Calculated properties

Sn at the fcc Rh Σ9 (221)[1-10] symmetric tilt GB (one solute atom per 0.87 nm²) was studied in RPBE (remark: the same calculation in r2SCAN missed its lab check), where its impurity segregation energy from substitutional solution in bulk rhodium, energetically most favourable site (negative if bound) equals -0.25 eV.